Computed values

| crystal | space group | functional | B0 [GPa] |
|---|---|---|---|
| Mg2Sc2Li | I4/mmm | GGA-PBEsol | 44 |